Computed values

DFT-PBEsol predicts that ZnInGaSeS2Te (P1) (remark: doubtful) has an average electronic part of the relative permittivity of 7.790 and a long-wavelength index of refraction (isotropic average) of 2.791. DFT-r2SCAN predicts that trigonal Cs₆OTe₂ (P-3m1, No. 164) has an average electronic part of the relative permittivity of 4.033, a long-wavelength index of refraction (isotropic average) of 2.008 and a birefringence n_∥ − n_⊥ relative to the optic axis of 0.005. r2SCAN+D3(BJ)-ATM predicts that triclinic KLa₂TaS₄O₂ (P-1, No. 2) has an average electronic part of the relative permittivity of 5.580 and a long-wavelength index of refraction (isotropic average) of 2.362. r2SCAN+D3(BJ)-ATM predicts that monoclinic MgB₂Se₃S (Cm, No. 8) has an average electronic part of the relative permittivity of 5.719 and a long-wavelength index of refraction (isotropic average) of 2.391. DFT-PBEsol predicts that rhombohedral intermetallic K₃Ag₃Bi₂ (R-3m, No. 166) (remark: doubtful) has an average electronic part of the relative permittivity of 11.16 and a long-wavelength index of refraction (isotropic average) of 3.341. DFT (LDA) gives tetragonal Sr₄SbPBr₂ (I-4m2, No. 119) (remark: doubtful) an average electronic part of the relative permittivity of 6.565 and a long-wavelength index of refraction (isotropic average) of 2.562. r2SCAN+D3(BJ)-ATM predicts that CaIn2TiO6 (R3) has an average electronic part of the relative permittivity of 4.549, a long-wavelength index of refraction (isotropic average) of 2.133 and a birefringence n_∥ − n_⊥ relative to the optic axis of -0.079. DFT-r2SCAN predicts that monoclinic Tl₄AgBr₃I₂ (C2/m, No. 12) (on the lattice of Tl4InBr3I2) has an average electronic part of the relative permittivity of 4.577 and a long-wavelength index of refraction (isotropic average) of 2.139. DFT-PBEsol gives MgY4Se7 (Cm) (+2% uniaxial strain along [010]) (remark: doubtful) an average electronic part of the relative permittivity of 8.576 and a long-wavelength index of refraction (isotropic average) of 2.928. DFT-PBEsol predicts that tetragonal Rb₂Mg₂H₄ClF (I4/mmm, No. 139) has an average electronic part of the relative permittivity of 3.361, a long-wavelength index of refraction (isotropic average) of 1.833 and a birefringence n_∥ − n_⊥ relative to the optic axis of -0.083. DFT-PBEsol predicts that monoclinic Sc₂Se₂O₆ClF (Pm, No. 6) has an average electronic part of the relative permittivity of 3.465 and a long-wavelength index of refraction (isotropic average) of 1.861. DFT-r2SCAN predicts that monoclinic TlPF₄ (C2, No. 5) has an average electronic part of the relative permittivity of 2.554 and a long-wavelength index of refraction (isotropic average) of 1.598. r2SCAN+D3(BJ)-ATM predicts that orthorhombic SrGaAlTe₂S₂ (Pnc2, No. 30) has an average electronic part of the relative permittivity of 5.669 and a long-wavelength index of refraction (isotropic average) of 2.381. DFT-PBEsol predicts that trigonal indium gallium aluminum nitride InGa₄AlN₆ (P3m1, No. 156) (remark: doubtful) has an average electronic part of the relative permittivity of 6.186 and a long-wavelength index of refraction (isotropic average) of 2.487. r2SCAN+D3(BJ)-ATM gives orthorhombic Li₂MgBr₂Cl₂ (Cmmm, No. 65) an average electronic part of the relative permittivity of 3.010 and a long-wavelength index of refraction (isotropic average) of 1.735. EV93 predicts that cubic magnesium mercury sulfide Mg₃HgS₄ (P-43m, No. 215) (+3% biaxial strain in the (110) plane) has an average electronic part of the relative permittivity of 4.512 and a long-wavelength index of refraction (isotropic average) of 2.124. EV93 predicts that CdMg2O3 (P3m1) has an average electronic part of the relative permittivity of 3.564 and a long-wavelength index of refraction (isotropic average) of 1.888. DFT-PBEsol gives CsGaCl3 (P-1) an average electronic part of the relative permittivity of 2.740 and a long-wavelength index of refraction (isotropic average) of 1.655. DFT-r2SCAN gives monoclinic Y₂NBr₃ (C2/m, No. 12) an average electronic part of the relative permittivity of 3.906 and a long-wavelength index of refraction (isotropic average) of 1.976. r2SCAN+D3(BJ) predicts that AlGaP2O8 (Cm) has an average electronic part of the relative permittivity of 2.867 and a long-wavelength index of refraction (isotropic average) of 1.693. HLE16 predicts that AuBiO4 (I-4) (remark: doubtful) has an average electronic part of the relative permittivity of 7.164 and a long-wavelength index of refraction (isotropic average) of 2.677. r2SCAN+D3(BJ) predicts that orthorhombic sodium platinum selenide Na₂PtSe₂ (Cmc2₁, No. 36) has an average electronic part of the relative permittivity of 6.589 and a long-wavelength index of refraction (isotropic average) of 2.567. HLE16 predicts that In2SiGeO7 (Imma) has an average electronic part of the relative permittivity of 3.812 and a long-wavelength index of refraction (isotropic average) of 1.952. DFT-PBEsol predicts that NaAuC2 (C2/m) (remark: doubtful) has an average electronic part of the relative permittivity of 5.240 and a long-wavelength index of refraction (isotropic average) of 2.289. DFT-r2SCAN predicts that monoclinic TaNb₃N₄O₄ (Cm, No. 8) has an average electronic part of the relative permittivity of 7.720 and a long-wavelength index of refraction (isotropic average) of 2.778. DFT-r2SCAN predicts that SrLaAuSTe2 (Cmcm) (+0.8% biaxial strain in the (001) plane) (remark: doubtful) has an average electronic part of the relative permittivity of 8.295 and a long-wavelength index of refraction (isotropic average) of 2.880. r2SCAN+D3(BJ)-ATM gives Cs3KAu2P2 (Pm) (remark: doubtful) an average electronic part of the relative permittivity of 6.325 and a long-wavelength index of refraction (isotropic average) of 2.515. DFT-PBEsol gives CdGa2Se2Te2 (C2) (on the lattice of MgGa2Se2Te2) (remark: doubtful) an average electronic part of the relative permittivity of 9.304 and a long-wavelength index of refraction (isotropic average) of 3.050. DFT-PBEsol gives trigonal calcium indium phosphide CaInP (P3m1, No. 156) (remark: doubtful) an average electronic part of the relative permittivity of 12.29 and a long-wavelength index of refraction (isotropic average) of 3.506. GAM gives rhombohedral bismuth aluminum fluoride BiAlF₆ (R-3, No. 148) (on the lattice of BiGaF6) an average electronic part of the relative permittivity of 2.377, a long-wavelength index of refraction (isotropic average) of 1.542 and a birefringence n_∥ − n_⊥ relative to the optic axis of 0.019. PBEsol+D3(BJ) gives tetragonal beryllium zinc cadmium sulfide BeZnCd₂S₄ (P-42m, No. 111) an average electronic part of the relative permittivity of 6.087, a long-wavelength index of refraction (isotropic average) of 2.467 and a birefringence n_∥ − n_⊥ relative to the optic axis of 0.041. DFT-r2SCAN gives Li2InCl3 (Immm) an average electronic part of the relative permittivity of 3.610 and a long-wavelength index of refraction (isotropic average) of 1.900.